When TiPtZnAl (space group F-43m, #216) is calculated with r²SCAN, the imaginary part of the interband dielectric function at 3 eV is 16 and the imaginary part of the interband dielectric function at 5 eV is 19.
When La3Ni2Zn9 (space group Immm) is calculated with r²SCAN, the imaginary part of the interband dielectric function at 0.5 eV is 101, the imaginary part of the interband dielectric function at 0.75 eV is 70, the imaginary part of the interband dielectric function at 1 eV is 48, the imaginary part of the interband dielectric function at 1.25 eV is 32, the imaginary part of the interband dielectric function at 1.5 eV is 23 and the imaginary part of the interband dielectric function at 2 eV is 20.
When IrTe5 (space group C2/m) is calculated with r2SCAN+rVV10, the imaginary part of the interband dielectric function at 0.5 eV is 81, the imaginary part of the interband dielectric function at 0.75 eV is 44, the imaginary part of the interband dielectric function at 1 eV is 45, the imaginary part of the interband dielectric function at 1.25 eV is 35, the imaginary part of the interband dielectric function at 1.5 eV is 27 and the imaginary part of the interband dielectric function at 2 eV is 19.
We ran r²SCAN on Mg3Ga4Al (space group Pmma, #51) and found that its imaginary part of the interband dielectric function at 0.5 eV is 233, its imaginary part of the interband dielectric function at 0.75 eV is 115, its imaginary part of the interband dielectric function at 1 eV is 57, its imaginary part of the interband dielectric function at 1.25 eV is 34, its imaginary part of the interband dielectric function at 1.5 eV is 26 and its imaginary part of the interband dielectric function at 2 eV is 20.
We ran r²SCAN on Hf2Rh2Sn (space group P4/mbm, #127) and found that its imaginary part of the interband dielectric function at 3 eV is 19 and its imaginary part of the interband dielectric function at 5 eV is 12.
We ran r²SCAN on VNi2P2 (space group P-3m1, #164) and found that its imaginary part of the interband dielectric function at 0.5 eV is 52, its imaginary part of the interband dielectric function at 0.75 eV is 32, its imaginary part of the interband dielectric function at 1 eV is 30, its imaginary part of the interband dielectric function at 1.25 eV is 27, its imaginary part of the interband dielectric function at 1.5 eV is 21 and its imaginary part of the interband dielectric function at 2 eV is 18.
When Ca2Pt2O7 (space group Fd-3m, #227) is calculated with r²SCAN, the imaginary part of the interband dielectric function at 0.5 eV is 30, the imaginary part of the interband dielectric function at 0.75 eV is 14, the imaginary part of the interband dielectric function at 1 eV is 4.4, the imaginary part of the interband dielectric function at 1.25 eV is 2.6, the imaginary part of the interband dielectric function at 1.5 eV is 1.3 and the imaginary part of the interband dielectric function at 2 eV is 0.90.
We ran r²SCAN on ScPdPt (space group P63/mmc) and found that its imaginary part of the interband dielectric function at 0.5 eV is 18, its imaginary part of the interband dielectric function at 0.75 eV is 31, its imaginary part of the interband dielectric function at 1 eV is 31, its imaginary part of the interband dielectric function at 1.25 eV is 26, its imaginary part of the interband dielectric function at 1.5 eV is 25 and its imaginary part of the interband dielectric function at 2 eV is 14.
When Ti3Nb3Al2 (space group Pmmm, #47) is calculated with r²SCAN, the imaginary part of the interband dielectric function at 3 eV is 18 and the imaginary part of the interband dielectric function at 5 eV is 8.1.
When Ta2NbGa (space group P4/mmm) is calculated with r²SCAN, the imaginary part of the interband dielectric function at 3 eV is 19 and the imaginary part of the interband dielectric function at 5 eV is 12.
We ran r²SCAN on SrRh2Zn2 (space group I4/mmm, #139) and found that its imaginary part of the interband dielectric function at 0.5 eV is 25, its imaginary part of the interband dielectric function at 0.75 eV is 33, its imaginary part of the interband dielectric function at 1 eV is 32, its imaginary part of the interband dielectric function at 1.25 eV is 25, its imaginary part of the interband dielectric function at 1.5 eV is 23 and its imaginary part of the interband dielectric function at 2 eV is 23.
When BaZn6Ge2 (space group P4/mmm, #123) is calculated with r²SCAN, the imaginary part of the interband dielectric function at 3 eV is 23 and the imaginary part of the interband dielectric function at 5 eV is 3.9.
When BaPt3In4 (space group R-3m, #166) is calculated with r²SCAN, the imaginary part of the interband dielectric function at 3 eV is 11 and the imaginary part of the interband dielectric function at 5 eV is 5.6.
We ran r²SCAN on Ca5Pt2Au (space group I4/mcm, #140) and found that its imaginary part of the interband dielectric function at 0.5 eV is 53, its imaginary part of the interband dielectric function at 0.75 eV is 32, its imaginary part of the interband dielectric function at 1 eV is 29, its imaginary part of the interband dielectric function at 1.25 eV is 22, its imaginary part of the interband dielectric function at 1.5 eV is 18 and its imaginary part of the interband dielectric function at 2 eV is 13.
We ran r²SCAN on Sr4Au2In5 (space group P2/m) and found that its imaginary part of the interband dielectric function at 0.5 eV is 82, its imaginary part of the interband dielectric function at 0.75 eV is 52, its imaginary part of the interband dielectric function at 1 eV is 33, its imaginary part of the interband dielectric function at 1.25 eV is 24, its imaginary part of the interband dielectric function at 1.5 eV is 17 and its imaginary part of the interband dielectric function at 2 eV is 10.
When La2Pd3Sn2 (space group C2/m, #12) is calculated with r²SCAN, the imaginary part of the interband dielectric function at 0.5 eV is 39, the imaginary part of the interband dielectric function at 0.75 eV is 41, the imaginary part of the interband dielectric function at 1 eV is 29, the imaginary part of the interband dielectric function at 1.25 eV is 26, the imaginary part of the interband dielectric function at 1.5 eV is 25 and the imaginary part of the interband dielectric function at 2 eV is 18.